DFT results

With DFT-r2SCAN, we obtain for Ca2NiCuSn4 in Amm2 an elastic constant (C11) of 115 GPa, an elastic constant (C12) of 31.9 GPa, an elastic constant (C13) of 57.7 GPa, an elastic constant (C22) of 83.7 GPa, an elastic constant (C23) of 43.2 GPa and an elastic constant (C33) of 117 GPa.
Calculations on ZrFe$_5$ intermetallic in P6/mmm, hexagonal with DFT-r2SCAN yield an elastic constant (C11) of 261 GPa, an elastic constant (C12) of 91.3 GPa, an elastic constant (C13) of 87.2 GPa, an elastic constant (C33) of 315 GPa and an elastic constant (C44) of 76.6 GPa.
Calculations on HfRu3Al2 in P4/mmm with DFT-r2SCAN yield an elastic constant (C11) of 366 GPa, an elastic constant (C12) of 133 GPa, an elastic constant (C13) of 134 GPa, an elastic constant (C33) of 385 GPa, an elastic constant (C44) of 90.1 GPa and an elastic constant (C66) of 115 GPa.
With DFT-r2SCAN, we obtain for Ca$_5$MgPd$_6$ intermetallic in Immm, orthorhombic an elastic constant (C11) of 101 GPa, an elastic constant (C12) of 53.1 GPa, an elastic constant (C13) of 42.0 GPa, an elastic constant (C22) of 91.7 GPa, an elastic constant (C23) of 52.3 GPa and an elastic constant (C33) of 96.9 GPa.
With DFT-r2SCAN, we obtain for AuO$_6$RhTe in P$\bar{3}$1c, trigonal an elastic constant (C11) of 285 GPa, an elastic constant (C12) of 147 GPa, an elastic constant (C13) of 91.4 GPa, an elastic constant (C33) of 148 GPa, an elastic constant (C44) of 18.9 GPa and an elastic constant (C15) of -21.6 GPa.
Calculations on YHfF$_7$ (yttrium hafnium fluoride) in P2$_1$, monoclinic with DFT-r2SCAN yield an elastic constant (C44) of 28.3 GPa, an elastic constant (C55) of 24.7 GPa, an elastic constant (C66) of 79.1 GPa, an elastic constant (C15) of 6.1 GPa, an elastic constant (C25) of 13.1 GPa and an elastic constant (C35) of -6.8 GPa.
Calculations on YSc$_2$MgC (yttrium scandium magnesium carbide) in P4/mmm, tetragonal with DFT-r2SCAN yield an elastic constant (C11) of 155 GPa, an elastic constant (C12) of 58.5 GPa, an elastic constant (C13) of 33.6 GPa, an elastic constant (C33) of 167 GPa, an elastic constant (C44) of 59.8 GPa and an elastic constant (C66) of 71.2 GPa.
Calculations on Ca$_2$Ir$_2$GaAl$_3$ intermetallic in Cm, monoclinic with DFT-r2SCAN yield an elastic constant (C46) of 2.9 GPa.